the (010) CaIrO4 surface [P2_1/c, No. 14] (5.1 Å thick) was studied in HSE12s (remark: doubtful: it includes the strain energy of another functional's geometry), where its surface energy equals 0.70 J/m².

Within PBEsol, the (110) AgBSe2 surface [I-42d, No. 122] (6.0 Å thick) is found to have a surface energy of 0.27 J/m².

The (010) surface of MgYRh [Pnma] (8.1 Å film) was studied in r2SCAN, where its surface energy equals 1.25 J/m².

The (010) surface of TiRh2 [Cmmm] (11.8 Å film) was studied in HISS+SOC (remark: doubtful: it includes the strain energy of another functional's geometry), where its surface energy equals 2.74 J/m².

Within r2SCAN+rVV10, the (010) surface of Fe2CoNi3 [Cmmm] (5.2 Å film) is found to have a surface energy of 2.86 J/m².

Within r2SCAN, the (110) PtAgCu2 surface [P4/mmm, No. 123] (3.9 Å thick) is found to have a surface energy of 1.65 J/m².

Within SevenNet-0+D3(BJ) (machine-learned potential), the (010) Cu2ZnSiO4 surface [C2/m, No. 12] (4.2 Å thick) is found to have a surface energy of 1.19 J/m².

the (110) TaNbW2 surface [P4/mmm, No. 123] (6.8 Å thick) was studied in HSEsol+SOC (remark: doubtful: it includes the strain energy of another functional's geometry), where its surface energy equals 3.43 J/m².

Within r2SCAN, the (100) SrAu2SiSe4 surface [I222, No. 23] (16.4 Å thick) is found to have a surface energy of 0.43 J/m².

The (100) surface of FeCoSn4 [I422] (12.6 Å film) was studied in PBEsol, where its surface energy equals 1.08 J/m².

Within PET-OMat-S (machine-learned potential), the (001) YMoO3 surface [Pnma, No. 62] (10.4 Å thick) (remark: not the ground state) is found to have a surface energy of 1.48 J/m².

the (100) GaAl4PAs4 surface [Imm2, No. 44] (8.0 Å thick) was studied in HSE12s+SOC (remark: doubtful: it includes the strain energy of another functional's geometry), where its surface energy equals 0.83 J/m².

Within HSE06, the (010) AuCuF6 surface [P2_1/c, No. 14] (11.0 Å thick) (remark: doubtful: it includes the strain energy of another functional's geometry) is found to have a surface energy of 0.08 J/m².

The (010) surface of Ti2NiAs [P21/m] (7.1 Å film) was studied in PBEsol, where its surface energy equals 2.12 J/m².

The (010) surface of NaC [Immm] (16.2 Å film) was studied in HSE06, where its surface energy equals 0.52 J/m².

Within r2SCAN, the (110) surface of MoPt2Cu [P4/mmm] (5.8 Å film) is found to have a surface energy of 2.47 J/m².

Within PBEsol, the (110) Ca2AgN surface [Cmcm, No. 63] (10.4 Å thick) is found to have a surface energy of 1.04 J/m².

Within r2SCAN, the (110) Ta3Ru4Al surface [P4/mmm, No. 123] (6.5 Å thick) is found to have a surface energy of 2.50 J/m².

Within r2SCAN+SOC, the (11-20) HfZr2NbN4 surface [R-3m, No. 166] (6.4 Å thick) (remark: doubtful: it includes the strain energy of another functional's geometry) is found to have a surface energy of 2.70 J/m².

Within PET-OMat-S (machine-learned potential), the (110) surface of Au5Ag4Zn4 [I4/m] (21.3 Å film) is found to have a surface energy of 0.87 J/m².

the (10-10) W3Mo3Al2 surface [R32, No. 155] (4.0 Å thick) was studied in PBEsol, where its surface energy equals 2.99 J/m².

Within r2SCAN, the (11-20) BaLa2Co surface [P-3m1, No. 164] (6.1 Å thick) is found to have a surface energy of 0.63 J/m².

the (101) Fe2CoB2 surface [P4/mbm, No. 127] (6.3 Å thick) was studied in PET-OMat-S (machine-learned potential), where its surface energy equals 2.82 J/m².

The (11-20) surface of BeZn4S5 [R3m] (5.6 Å film) was studied in PET-MAD-S 1.6 (machine-learned potential), where its surface energy equals 0.56 J/m².

The (110) surface of LaHfRh2 [P4/mmm] (6.9 Å film) was studied in HSE06 (remark: doubtful: it includes the strain energy of another functional's geometry), where its surface energy equals 1.13 J/m².

Within r2SCAN+SOC, the (010) LuMoO4Cl surface [P-1, No. 2] (11.9 Å thick) is found to have a surface energy of 0.48 J/m².

Within MACE-MPA-0 (machine-learned potential), the (100) V4FeGe3 surface [I4/mcm, No. 140] (9.4 Å thick) is found to have a surface energy of 2.27 J/m².

Within PBEsol, the (100) surface of YTi2Al4 [I4/mmm] (3.4 Å film) is found to have a surface energy of 1.89 J/m².

Within r2SCAN, the (110) W3Mo4 surface [C2/m, No. 12] (8.6 Å thick) is found to have a surface energy of 3.38 J/m².

Within CHGNet 0.3.0 (machine-learned potential), the (110) TaMo surface [I4/mmm, No. 139] (14.4 Å thick) is found to have a surface energy of 2.27 J/m².

the (100) BaMgGa3 surface [I-4m2, No. 119] (11.3 Å thick) was studied in r2SCAN, where its surface energy equals 0.83 J/m².

The (100) surface of CaWO4 [I41/amd] (3.7 Å film) was studied in HISS (remark: doubtful: it includes the strain energy of another functional's geometry), where its surface energy equals 0.43 J/m².